When ScLu₃H₄O₄Se₄ [Cm] is calculated with HSE, the mean nearest-neighbour (NN) distance of lutetium for a coordination number of 3 is 2.314 angstrom and the mean nearest-neighbour (NN) distance of scandium for a coordination number of 3 is 2.212 angstrom.

We ran r2SCAN+D3(BJ) on Lu2In4C3At6 [C2/m] and found that its mean nearest-neighbour (NN) distance of lutetium for a coordination number of 3 is 2.485 angstrom and its mean nearest-neighbour (NN) distance of indium for a coordination number of 3 is 2.513 angstrom.